DFT results

Calculations on wurtzite AlN alloyed with Zn and Ti at 4.17% and 4.17% of the cation sites, respectively (zero external stress, random alloy modelled by one Al₄₄Zn₂Ti₂N₄₈ SQS) with LDA (remark: not checked against measurements) yield an a-axis lattice parameter of 3.102 Å and a lattice parameter c of 4.953 Å.